Simulation summary

With rev-vdW-DF2//r2SCAN+rVV10, we obtain for the reaction Cl* + H* → HCl(g) (recombinative desorption) at facing atoms of two dimer rows (Si-Cl and Ge-H) on otherwise adsorbate-free Si(001)-(2×1) (2.36 nm² supercell) (remark: not checked against measurements; a state with two lone dangling bonds may have a lower, spin-polarized form) a ΔE_rxn (separated products) of 1.77 eV, an energy change of reaction up to the adsorbed products of 1.41 eV and an energy required to desorb the gaseous product of 0.37 eV.
Calculations on Br–H bond scission in adsorbed HBr on Mo(110) with a Br precoverage of 3.6 × 10^14 cm⁻² (supercell area of 1.12 nm²) with rev-vdW-DF2 (remark: not checked against measurements) yield an energy of reaction with all species adsorbed separately of -2.32 eV.
Calculations on the reaction Hf(NMe2)4 → C8H23HfN4* + H* (by C-H scission; Hf(NMe2)4 = tetrakis(dimethylamido)hafnium) at a full inhibitor layer of (dimethylamino)trimethylsilane (bound by SiMe3(NMe2) → SiC5H14N* + ½ H2; 2.0 per nm²), less one molecule per cell, on clean W(110) surface (surface cell area 1.48 nm²) with optB88-vdW//r2SCAN+rVV10 (remark: not checked against measurements) yield a ΔEr for forming the adsorbed products from the non-interacting reactants of -2.21 eV.
With rev-vdW-DF2//r2SCAN+rVV10, we obtain for the etch step *ZrF5 + *O + HF(g) + HF(g) → *ZrF5-F + *O-H + HF(g) (HF splitting its H-F bond over ZrF5 and O, with a second HF as the proton's relay) on fluorinated monoclinic ZrO2(-111), with 18.0 F per nm² (1.33 nm² cell) (remark: not checked against measurements; other bonds change too; the product isn't quite the equation's; the surface is metastable, as it has a lower form) a net energy change from isolated reactants to isolated products of 0.19 eV, a reaction energy ΔEr (free reactants to adsorbed products, desorption excluded) of -0.27 eV and an E_des of the gaseous product of 0.46 eV.